DFT results

PBEsol predicts that Ti4Co3Cu (space group Pmmm) (+4.5% shear strain between [100] and [010]) (remark: without LO-TO splitting) has a highest phonon wavenumber at q = 0 (without LO–TO splitting) of 309 1/cm.
r²SCAN predicts that orthorhombic Ba$_2$Pd$_2$SiGe$_5$ (space group Amm2) (sheared by +2.4% between the [010] and [100] axes) (remark: without LO-TO splitting) has a highest phonon wavenumber at q = 0 (without LO–TO splitting) of 268 1/cm.
PET-OMat-S (machine-learned potential) gives Nb2RuAg (space group P4/mmm) (remark: without LO-TO splitting) a highest phonon wavenumber at q = 0 (without LO–TO splitting) of 239 1/cm.
HSE06 gives tetragonal CdCN$_2$ (space group I$\bar{4}$2d) (under biaxial strain of +0.75% in the (100) plane) (remark: without LO-TO splitting) a highest phonon wavenumber at q = 0 (without LO–TO splitting) of 2097 1/cm.
PBEsol predicts that orthorhombic Zr$_3$Sn (space group Cmcm) (remark: without LO-TO splitting) has a highest phonon wavenumber at q = 0 (without LO–TO splitting) of 207 1/cm.
HSE06 predicts that LaCoAs (space group I41md) (on the lattice of LaRhAs) (remark: without LO-TO splitting) has a highest phonon wavenumber at q = 0 (without LO–TO splitting) of 243 1/cm.
PBEsol predicts that tetragonal Ag$_5$AuIn$_2$ (space group I4/mmm) (remark: without LO-TO splitting) has a highest phonon wavenumber at q = 0 (without LO–TO splitting) of 166 1/cm.
r²SCAN gives SrRhSn (space group P4/nmm) (+3% uniaxial strain along [110]) (remark: without LO-TO splitting) a highest phonon wavenumber at q = 0 (without LO–TO splitting) of 185 1/cm.
MACE-MPA-0 (machine-learned potential) predicts that V2Cr3 (space group I4/mmm) (-1% biaxial strain in the (110) plane) (remark: without LO-TO splitting) has a highest phonon wavenumber at q = 0 (without LO–TO splitting) of 316 1/cm.
PET-OMat-S+D3(BJ) (machine-learned potential) predicts that orthorhombic YMoN$_3$ (space group Pmc2$_1$) (remark: without LO-TO splitting) has a highest phonon wavenumber at q = 0 (without LO–TO splitting) of 904 1/cm.
optB88-vdW gives tetragonal VIr$_2$Rh (space group P4/mmm) (under biaxial strain of +2% in the (110) plane) (remark: without LO-TO splitting) a highest phonon wavenumber at q = 0 (without LO–TO splitting) of 195 1/cm.
HSE06+D3 predicts that trigonal HfSnS$_4$ (space group P3m1) (uniaxially strained by +4.5% along [1$\bar{1}$00], zero transverse strain) (remark: without LO-TO splitting) has a highest phonon wavenumber at q = 0 (without LO–TO splitting) of 354 1/cm.